Calculated properties

1. AcCuSnSe$_3$ in Cmcm, No. 63: r²SCAN+rVV10 average volume per atom 25.4 Å3/atom
2. Ni4H5 in R-3m: r2SCAN crystal density 7.39 g cm⁻³, energy above the lowest-energy combination of other phases 32 meV/atom, cohesion energy 3.35 eV atom⁻¹, electronic density of states at the Fermi level N(E$_F$) 0.31 per eV per atom
3. PdGaAl in F-43m: r2SCAN crystal density 6.56 g cm⁻³, energy above the lowest-energy combination of other phases 75 meV/atom, cohesion energy 4.05 eV atom⁻¹, electronic density of states at the Fermi level N(E$_F$) 0.35 per eV per atom
4. NbO$_2$(ClO$_2$) in C2, No. 5: r²SCAN+rVV10 crystal density 3.52 g cm⁻³, energy above the lowest-energy combination of other phases 260 meV/atom, cohesion energy 4.75 eV atom⁻¹
5. LiCa$_2$Pt$_2$ in Immm, No. 71: PBEsol net magnetization 0.00 Bohr magnetons per atom
6. PtZnGe in P4/nmm: r2SCAN calculated E$_{gap}$ 0.00 eV
7. Na$_2$ZnBr$_4$ in I-42m, No. 121: r²SCAN+rVV10 calculated E$_{gap}$ 4.35 eV
8. Ta3O7F in Cmm2: HSE06+D3 calculated min. direct gap 4.66 eV, crystal density 8.58 g cm⁻³
9. MgTi$_2$B$_2$O$_2$ in R-3m, No. 166: r²SCAN+rVV10 crystal density 4.55 g cm⁻³, energy above the lowest-energy combination of other phases 48 meV/atom, cohesion energy 6.40 eV atom⁻¹, electronic density of states at the Fermi level N(E$_F$) 0.23 per eV per atom
10. TlF in P4/nmm, No. 129: the Bethe-Salpeter equation (on r²SCAN's bands) S$_1$ exciton binding energy (BSE) 0.273 eV, energy separation from S$_1$ to the first bright excitonic state 0.000 meV, total oscillator strength of the first bright excitonic transition 6.07 per nm³, polarization-maximized oscillator strength of the lowest bright excitonic transition 9.1 per nm³
11. Li$_2$PbSiO$_4$ in Pmn2$_1$, No. 31: r2SCAN electronic contribution to the dielectric constant 3.82, min ω$_{opt}$(Γ) 58 cm⁻¹, maximum zone-center phonon frequency with LO-TO splitting 987 cm⁻¹, average polar-mode frequency ⟨ω⟩ 149 cm⁻¹
12. K$_2$Be$_3$As$_3$ in P-62m, No. 189: r²SCAN+rVV10 ΔH$_f$ -0.31 eV atom⁻¹